First-principles data

Mg3Cu2In (space group P4/mmm, No. 123), biaxially strained by -0.75% in the (001) plane | r2SCAN meta-GGA (remark: doubtful: the k-mesh, or the interpolation on it, may be too coarse) | energy relative to the unstrained cell 0.713 meV/atom | mean in-plane stress, positive in tension -0.983 GPa
rock-salt InN (space group Fm-3m), -0.8% biaxial strain in the (110) plane | r2SCAN meta-GGA | energy relative to the unstrained cell 1.986 meV/atom | mean in-plane stress, positive in tension -3.189 GPa